Computed values

| formula | system | functional | remark | adiabatic electron affinity [eV] | anion vertical detachment energy [eV] |
|---|---|---|---|---|---|
| gaseous Cr(CO)5(PF3) | name: pentacarbonyl(trifluorophosphine)chromium | B2GP-PLYP-D3(BJ)//ωB97X-D3(BJ) | not checked against measurements | 0.60 | 3.34 |
| gaseous MgCp(NHtBu) | name: (tert-butylamido)(cyclopentadienyl)magnesium | r2SCAN-D4//ωB97X-D3(BJ) | not checked against measurements; the ion is at best metastable | 0.07 | 0.67 |
| gaseous AlMe(NMe2)2 | name: bis(dimethylamido)(methyl)aluminium | CCSD(T)//ωB97X-D3(BJ) | not checked against measurements; the ion is at best metastable | -0.22 | 0.66 |
| gaseous Cr(CO)4(PMe3) | name: tetracarbonyl(trimethylphosphine)chromium | ωB97M-V//ωB97X-D3(BJ) | not checked against measurements | 1.34 | 1.79 |